DFT results

Crystal; Symmetry; Case; Theory; me* [m_e]
C15H15N3O2; P-1; at 3 GPa; vdW-DF2; 2.57